| crystal | space group | case | functional | remark | result |
|---|---|---|---|---|---|
| gaseous NbF3Cl2⁺ | - | doublet, cation of: dichlorotrifluoroniobium | ωB97X-D3(BJ) | - | Hirshfeld partial charge on niobium 1.17 e; Hirshfeld q_min(F) -0.14 e; most positive Hirshfeld charge on a single F atom -0.12 e; Hirshfeld q_min(Cl) 0.11 e; most positive Hirshfeld charge on a single Cl atom 0.12 e; Hirshfeld spin density on Nb 0.00 |
| Pd2Si | P-62m, hexagonal | palladium-on-silicon antisite defect (Pd_Si), Si site, Wyckoff 2c | r²SCAN + defect scattering theory | not checked against measurements; the crystal distorts easily, so it may depend on the cell; may not be converged with the cell's size; a host atom left its site as it relaxed; may depend on the cell's size | Δρ0,avg/c in the dilute limit 54.6 μΩ cm per at.%; dilute-limit defect resistivity per at.% for current along a 64.8 μΩ cm per at.%; residual resistivity increase per at.% of defects along [001], dilute limit 34.1 μΩ cm per at.% |
| NH2/NH-terminated amorphous Si3N4 (4.3 NH2/nm², 4.3 NH/nm²) | - | (diethylamino)trimethylsilane adsorbed, cell footprint 1.16 nm² | rev-vdW-DF2//r²SCAN+rVV10 | not checked against measurements; one patch of a glass that a learned potential made; the slab has a lower form | molecular E_ads, negative for exothermic adsorption -0.72 eV |
| amorphous TiO2 with 4.1 OH per 100 Å² of surface | - | reaction [C4H9S]* + MoO2Cl2 → Cl* + [C4H9S]MoO2Cl at a full inhibitor layer of butanethiol (bound by BuSH + OH* → C4H9S* + H2O; 2.7 per nm²), less one molecule per cell,, cell footprint 1.46 nm² | rev-vdW-DF2//r²SCAN+rVV10 | not checked against measurements; one patch of a glass that a learned potential made | overall energy change of reaction from isolated reactants to isolated products -0.07 eV |
| Ba3Sn2O7 member of the Ruddlesden-Popper homologous series | - | stress-free, space group I4/mmm, the ideal Ruddlesden-Popper cell's axes a ≤ b, single domain at 0 K and fixed strain | r²SCAN+rVV10 with PBEsol's Born charges and ε∞ | not checked against measurements | effective k value along b over ±1 MV/cm 18.5; P(1 MV/cm) − P(0) along b 1.55 μC/cm²; energy stored per unit volume in a 1 MV/cm field parallel to b 0.77 J/cm³ |
| amorphous InGaZnO_x (In/Ga/Zn molar ratio 4/2/3) | - | In atom (bonded to 6 O at 2.10 to 2.21 Å), quenched sample no. 4, free of defects | HSE06 on r²SCAN geometries | such values missed their lab check, which had only other elements; a learned potential made the glass | nuclear quadrupole interaction constant C_Q(¹¹⁵In) 122 MHz |
| monoclinic (P21/c) Hf0.5Zr0.5O2 with Sc on 6.25% of the cation sites and compensating vacancies on 1.56% of the O sites | - | clamped to the polar phase's (111) plane at +3% biaxial strain, in its own lowest orientation, one quasi-random Hf15Zr15Sc2O63 cell | r2SCAN | not checked against measurements | energy relative to the polar orthorhombic Pca2_1 film -48.2 meV per formula unit |
| hydroxylated β-Ga2O3 substrate, (010) face, OH site density 5.8 nm^-2 (terminal) and 5.8 nm^-2 (bridging) | - | reaction O-H* + Hf(NEtMe)4 → O-Hf(NEtMe)3* + HNEtMe (first ligand exchange), cell cross-section 1.37 nm² parallel to the surface | r²SCAN+rVV10 | - | formed Hf-O bond length in the final state (FS) 1.94 Å |